DFT results

We ran rev-vdW-DF2 on B atom adsorbed on Mo(321) at a B precoverage of 23.4 nm⁻² (1.11 nm² cell) (remark: the layer has a lower arrangement that the search missed) and found that its minimum B-B bond length between adsorbate and surface is 1.64 angstrom and its shortest B–Mo bond length between adsorbate and surface is 2.15 angstrom.
When a free-standing (101) slab of polar orthorhombic (Pca21) ZrO₂ with 8 cation layers (polar axis c, with 1 × (O replaced by N on the positive face and O replaced by F on the negative face) per 37 Å² cell) is calculated with r²SCAN+rVV10 (remark: not checked against measurements), the average bond length in cation layer 7 from the positive polar surface is 2.144 angstrom and the average bond length in cation layer 8 from the positive polar surface is 2.060 angstrom.